Computed values

1. AlGaIn2N4 [I-42m, no. 121]: GGA-PBE energy relative to the I-4 ordering 32.65 meV/atom
2. Mn8La6Mg15C [Fm-3m, no. 225]: GGA-PBE lattice parameter a 14.04 Å
3. ZrTe2 [P-3m1], +2.25% biaxial strain in the (0001) plane: optB88-vdW lowest Γ-point phonon frequency excluding acoustic modes (imaginary reported as negative) 96.60 cm^-1
4. Ca2CdMn2O7 [Cmcm]: PBE+U highest spin moment of any atom 3.160 μ_B
5. AlB3As4 [Imm2, no. 44]: DFT-LDA (remark: doubtful) D(E) averaged from about 0.2 eV below to about 0.2 eV above EF 0.056 states/eV per atom
6. ZrNb5N6 [P-6m2]: PET-MAD-S 1.6 (machine-learned potential) formation enthalpy -1.44 eV atom⁻¹
7. ordered AlP0.25As0.75 [Pmm2, no. 25]: r2SCAN+D3(BJ) cell volume per atom 22.0 Å^3/atom
8. Li2Pd3SO8 [R-3m]: SevenNet-l3i5 (machine-learned potential) formation enthalpy -0.78 eV atom⁻¹